DFT (PBEsol) predicts that Cd$_3$AlGa$_2$Bi$_3$Te$_3$ (Cc) has an E − E(Cm order, 67% unlike pairs) of -0.268 meV/atom.

MS1 gives Mg2AgGaTe3Se (P1) (remark: doubtful: it includes the strain energy of another functional's geometry) an E − E(Cm order, 67% unlike pairs) of 7.219 meV/atom.

HISS gives FeNb$_2$S$_6$ (Cc) (remark: doubtful: it includes the strain energy of another functional's geometry) an E − E(Cm order, 67% unlike pairs) of -35.37 meV/atom.

HSE06 hybrid DFT predicts that Ag$_2$HgSiSeTe$_3$ (Cm) (Cm order with 50% unlike pairs) (remark: doubtful: it includes the strain energy of another functional's geometry) has an E − E(Cm order, 67% unlike pairs) of 86.80 meV/atom.

PET-MAD-S 1.6 (machine-learned potential) predicts that Cu$_2$HgSiSeTe$_3$ (Cm) (Cm order with 50% unlike pairs) has an E − E(Cm order, 67% unlike pairs) of 75.30 meV/atom.

r2SCAN meta-GGA predicts that Ag$_2$CdSiSTe$_3$ (P1) (P1 order with 67% unlike pairs) has an E − E(Cm order, 67% unlike pairs) of -7.039 meV/atom.

DFT (PBEsol) gives MgAg$_2$SiTeSe$_3$ (Cm) (Cm order with 50% unlike pairs) an E − E(Cm order, 67% unlike pairs) of 73.73 meV/atom.